Calculated properties

| Formula | Symmetry | Case | expt. | Method | Remark | Result |
|---|---|---|---|---|---|---|
| CoNiAl | I4mm | - | - | PBEsol | - | mean atomic volume 11.1 Å³/atom |
| ordered Cd0.5Hg0.25Zn0.25S | P3m1 | -1.6% biaxial strain in the (0001) plane | - | PBE+D3(BJ) | - | calculated E_gap 0.60 eV |
| SbB2N3 | C2/m | - | - | PBEsol | doubtful | electron band mass 0.33 mₑ |
| La2MoN2O2 | P-6m2 | at 6 GPa | - | SevenNet-0 (machine-learned potential) | - | mean atomic volume 15.1 Å³/atom |
| YbNiSb | F-43m | -1.2% biaxial strain in the (001) plane | - | PBEsol | - | density 9.750 g cm⁻³; avg. NN distance rNN 2.694 Å; distance from nickel to the closest atom in its first coordination shell 2.694 Å; first-shell Ni bond distance (max.) 2.694 Å; strain component in the direction normal to (001) 0.506 % |
| GaSbN2 | P3m1 | - | - | PBE | - | mean atomic volume 17.1 Å³/atom |
| Zn4ZrP2As2 | P4/mmm | - | - | PBEsol | - | DOS near EF (about ±0.2 eV) 0.184 states/eV per atom; Hill shear modulus 36.93 GPa; Young's modulus (Voigt–Reuss–Hill average) 96.77 GPa; second-order elastic constant C11 144.0 GPa; second-order elastic constant C12 48.95 GPa; second-order elastic constant C13 52.01 GPa |
| InGaO3 | C2/m | - | - | PBEsol | - | lattice constant a 11.23 Å; length of lattice vector b 3.151 Å; unit cell dimension c 6.758 Å; density 6.667 g cm⁻³; avg. NN distance rNN 1.972 Å; angle between the a and c axes of the conventional cell 104.3 degrees |
| TaPt3 | Pmmn | -3% biaxial strain in the (001) plane | - | r2SCAN | - | DOS near EF (about ±0.2 eV) 0.522 states/eV per atom; strain energy 44.34 meV/atom; average in-plane stress (tensile positive) -15.57 GPa |
| GaBC | P-6m2 | on the lattice of AlBC | - | PBEsol | - | DOS near EF (about ±0.2 eV) 0.186 states/eV per atom; ⟨vF⟩ 10.39 10⁵ m/s |
| ordered Sn0.5Ge0.5Bi2Te4 | - | free-standing 2D crystal | - | PBE | - | IP 5.01 eV |
| Ti2Ni2InP | R3m | on the lattice of Ti2Ni2AlP | - | PBE | - | second-order elastic constant C33 293.9 GPa; second-order elastic constant C44 78.60 GPa |
| ZnInAlO4 | R3m | - | - | PBEsol+U | - | lowest ω_opt(Γ) (< 0 if imaginary) 94.45 cm⁻¹ |
| Cs4TiGeCl12 | R-3m | - | - | PBEsol | - | lattice constant a 7.218 Å; unit cell dimension c 35.32 Å; density 3.369 g cm⁻³; avg. NN distance rNN 2.611 Å |
| Ga3Te2S | P3m1 | P3m1 order with 33% unlike pairs | - | PET-MAD-S 1.6 (machine-learned potential) | doubtful: a label or description may not fit the structure that was computed | energy relative to the P-3m1 ordering with 33% unlike pairs -0.009 meV/atom |
| In2SbAsSe3Te3 | - | free-standing 2D crystal, on the lattice of Ga2SbAsSe3Te3 | - | PBEsol | doubtful | IP 5.27 eV |
| Rb2Pd3Se4 | Fddd | -0.75% biaxial strain in the (001) plane | - | PBEsol | - | strain energy 0.579 meV/atom; average in-plane stress (tensile positive) -0.451 GPa |
| HfSn3O8 | C222 | - | - | PBEsol | - | density 6.631 g cm⁻³; avg. NN distance rNN 2.055 Å; lattice constant a 5.639 Å; length of lattice vector b 10.44 Å; unit cell dimension c 5.639 Å; average of the 6 shortest interatomic distances from the Sn site 2.073 Å |
| Mg3P2 | P-3m1 | - | Mg3P2 (Ia-3): band gap = 1.6 eV (approximate value) | r2SCAN0 | - | calculated E_gap 2.77 eV |
| NiZn | R-3m | on the lattice of CuZn | - | LDA | - | net spin moment 0.00 μB/atom |
| ordered GaSe0.75S0.25 | P3m1 | - | - | r2SCAN+D3(BJ) | - | hole eff. mass (directional harmonic avg.) 0.359 mₑ |
| MgAuGa | P-62m | +2% biaxial strain in the (11-20) plane | - | r2SCAN | - | strain component in the direction normal to (11-20) -1.437 % |
| AuCu3Sn4 | C2/m | +0.8% biaxial strain in the (001) plane | - | PBEsol | - | lattice constant a 12.59 Å; length of lattice vector b 4.227 Å; unit cell dimension c 7.203 Å; density 9.169 g cm⁻³; avg. NN distance rNN 2.600 Å; distance from copper to the closest atom in its first coordination shell 2.503 Å |
| 24R-SiC | - | +2.4% shear strain between [0001] and [1-100] | unstrained SiC (6H, P63mc): hole mass = 1 m_e | LDA | - | hole eff. mass (directional harmonic avg.) 0.629 mₑ; strain energy 3.018 meV/atom; shear component of the stress tensor 3.934 GPa |